Calculated properties

cubic Tl<sub>2</sub>SnCl<sub>6</sub> (Fm-3m), +1.6% (110) biaxial strain, out-of-plane dimension fixed / PET-MAD-S 1.6 (machine-learned potential) / elastic strain energy 1.778 meV/atom / average in-plane normal stress (+ tensile, − compressive) 0.604 GPa
rhombohedral Li<sub>4</sub>TaBiV<sub>2</sub>O<sub>12</sub> (R3), +2.4% (0001) biaxial strain, out-of-plane dimension fixed / PBEsol / elastic strain energy 8.246 meV/atom / average in-plane normal stress (+ tensile, − compressive) 5.134 GPa
Si<sub>3</sub>H, two-dimensional crystal, both in-plane lattice constants changed by -1% / BLYP / elastic strain energy 2.346 meV/atom / mean in-plane stress (σ<sub>xx</sub> + σ<sub>yy</sub>)/2 (negative in compression) -2.075 N/m
MoSeTe (P-6m2), +2.25% uniaxial strain along [1-100] / PBE+D3(BJ) / elastic strain energy 4.743 meV/atom / tension-positive uniaxial stress 3.189 GPa
tetragonal Mo2B (I4/mcm), -2% biaxial strain in the (001) plane / MACE-MPA-0 (machine-learned potential) / elastic strain energy 15.99 meV/atom / average in-plane normal stress (+ tensile, − compressive) -10.83 GPa
Ba2ZrTiO6 (Pmm2), -0.5% biaxial strain in the (010) plane / rigid-ion Morse (force field) (remark: doubtful) / elastic strain energy 0.725 meV/atom / average in-plane normal stress (+ tensile, − compressive) -1.701 GPa
orthorhombic AgCu<sub>5</sub>Sn<sub>2</sub> (Pmm2), (001)-plane biaxial strain: -1.6% / PET-OMAD-S (machine-learned potential) / elastic strain energy 2.974 meV/atom / average in-plane normal stress (+ tensile, − compressive) -2.111 GPa
GaSe, two-dimensional crystal, uniaxially strained in-plane by +3%, normal to a shortest lattice vector, remaining dimensions unchanged / PBE / elastic strain energy 5.839 meV/atom / uniaxial stress as force per unit width (positive for tension) 1.928 N/m
1T-SnSe<sub>2</sub> (P-3m1), under +3% shear between [1-100] and [11-20] / PBE+D3(BJ) / elastic strain energy 2.686 meV/atom / shear stress σ<sub>s</sub> 1.117 GPa
W2MoS6 (P3m1), -3% biaxial strain in the (0001) plane / LDA / elastic strain energy 32.00 meV/atom / average in-plane normal stress (+ tensile, − compressive) -10.26 GPa
rhombohedral ordered ZnSe<sub>0.25</sub>Te<sub>0.75</sub> (R3m), +0.75% [0001] uniaxial strain / Stillinger-Weber (force field) / elastic strain energy 0.345 meV/atom / tension-positive uniaxial stress 0.567 GPa
hexagonal TiMoN<sub>2</sub> (P-6m2), (10-10)-plane biaxial strain: -2% / PET-OMat-S (machine-learned potential) / elastic strain energy 16.91 meV/atom / average in-plane normal stress (+ tensile, − compressive) -14.33 GPa